At the PBEsol on HSE06 geometries level, the (Zr_Al–Si_Al) defect complex in aluminum nitride (AlN) (charge 0, spin 1, about C1 symmetry, nucleus: Zr with 5 N at 2.12 to 2.67 Å, part of the defect and with the most spin) (remark: hardly checked against measurements for such a metal; the orbital term is left out, and may be large; the isotropic part lacks core polarization) shows an axial ⁹¹Zr hyperfine coupling b (A∥ = a + 2b) of -6.64 MHz.
According to PBEsol on HSE06 geometries, Al on Zr's site next to N on O's site in HfZrO4 (space group Pc) (polar orthorhombic phase, Hf and Zr in alternate (001) planes, charge -1, spin 1/2, on the O site with 1 Hf and 2 Zr at a mean 2.11 Å, about C1 symmetry, nucleus: Zr with 6 O at 2.02 to 2.35 Å and 1 N at 2.25 Å, 2.25 Å from the atom with the most spin) (remark: the isotropic part lacks core polarization) has an axial ⁹¹Zr hyperfine coupling b (A∥ = a + 2b) of -0.82 MHz.
At the r2SCAN on HSE06 geometries level, a Ga_Zr center in monoclinic zirconium oxide (charge +2, spin 3/2, about C1 symmetry, nucleus: Zr with 7 O at 2.02 to 2.29 Å, 2.29 Å from the atom with the most spin) (remark: a lower, rearranged state exists; the isotropic part lacks core polarization; in a test radical the isotropic part was over 25% off the all-electron value) shows an axial ⁹¹Zr hyperfine coupling b (A∥ = a + 2b) of -0.32 MHz.